Calculated properties

FrAcO2 [P63/mmc] by r2SCAN meta-GGA → occupation n_6d per Ac atom 1.2, band center ε_6d − E_VBM of occupied Ac states -1.34 eV, occupation n_5f per Ac atom 0.5, band center ε_5f − E_VBM of occupied Ac states -1.07 eV, occupation n_2p per O atom 4.9, band center ε_2p − E_VBM of occupied O states -0.88 eV
Sr2ZrPt4Ga3 [P-4m2] by r2SCAN meta-GGA → CIE 1976 lightness 76, a* 2, b* (CIELAB color) 1, chroma C* 2
monoclinic Cs2CeAg2S4 [C2/m, monoclinic] by r2SCAN+rVV10 → calculated band gap 0.59 eV
tetragonal Sc2TiAlC [P4/mmm, tetragonal] by r2SCAN meta-GGA → Ti–C nearest-neighbor distance 2.12 Å, Sc–C nearest-neighbor distance 2.23 Å, Sc–Al nearest-neighbor distance 3.08 Å
cubic MgPdCuZn [F-43m, cubic] by r2SCAN meta-GGA (remark: metallic, and in good metals electrons carry most of the heat) → K/G 3.80, v_l 4.53 km s⁻¹, speed of sound (transverse waves) 2.00 km s⁻¹, mean acoustic wave velocity 2.26 km s⁻¹, Debye temperature θ_D 278 K, minimum lattice thermal conductivity 0.81 W m-1 K-1
triclinic Zn3Ga2Al2 [P-1, triclinic] by r2SCAN meta-GGA → CIE 1976 lightness 90, a* 1, b* (CIELAB color) -2, chroma C* 2
orthorhombic RhF6 by r2SCAN+rVV10 → electron effective mass m_n* (density of states) 19 m0, N_c at room temperature 2e+21 cm^-3, spacing of the two lowest conduction bands in the spin channel of the CBM 0.00 eV, effective mass of holes 28 m0, hole density-of-states effective mass 19 m0, effective density of states in the valence band at room temperature 2.1e+21 cm^-3
hcp Sc by r2SCAN meta-GGA → spectral reflectance R(λ) at 450 nm 59 %, spectral reflectance R(λ) at 550 nm 54 %, spectral reflectance R(λ) at 633 nm 53 %, spectral reflectance R(λ) at 650 nm 52 %